First-principles data

## NaY<sub>2</sub>NS<sub>2</sub> [No. 164]
G0W0 with spin-orbit coupling results
calculated E<sub>gap</sub>: 2.42 eV

## Cu2AlBS4 [I-4]
r2SCAN+rVV10 results
crystal density: 3.81 g/cm3
energy relative to the most stable decomposition products: 12 meV per atom
cohesive energy per atom: 4.52 eV/atom

## HoIrCu [No. 74]
r2SCAN results
average volume per atom: 16.7 Å^3/atom

## Mg<sub>2</sub>CdTeSe<sub>2</sub> [No. 36]
r2SCAN+rVV10 results
magnetization M: 0.00 μ_B/atom

## GdH2 [Fm-3m]
r2SCAN results
calculated E<sub>gap</sub>: 0.00 eV

## dilithium diselenide [No. 2]
r2SCAN results
remark: no self-trapped carrier was found
electron self-trapping energy: 0.00 eV
self-trapping energy E<sub>ST</sub> of an electron polaron on a metal or metalloid atom: 0.00 eV

## RaBe(PO4)F [Cc]
r2SCAN+rVV10 results
average volume per atom: 12.8 Å^3/atom

## (11-20)-oriented Bi<sub>6</sub>WO<sub>12</sub> surface [No. 148]
band alignment in G0W0 (on r2SCAN's bands) results
E<sub>vac</sub> − E<sub>VBM</sub> at the G0W0 level: 5.48 eV
G0W0 electron affinity: 2.03 eV
G₀W₀ band-edge margin for HER at pH 7: 2.00 eV
depth of the G₀W₀ valence band maximum below the water oxidation level at pH 7: 0.22 eV
limiting driving force for water splitting at pH 7 on the most stable surface (G0W0): 0.22 eV

## ZrNb3Al2C2 [Cm]
r2SCAN results
formation energy: -0.66 eV/atom

## Y2Co3Si [R-3m], (20-25) surface
r2SCAN results
work function φ: 3.15 eV

## LaHg<sub>2</sub>Bi [No. 123]
r2SCAN+rVV10 results
average volume per atom: 27.7 Å^3/atom

## CdI2-type SiS2 [P-3m1], interstitial C
r2SCAN+rVV10, against HSE06's band edges results
position of the defect's donor level below E<sub>CBM</sub>: 0.55 eV
acceptor ionization energy: 2.19 eV
depth of the defect's deepest level from the nearer band edge: 0.84 eV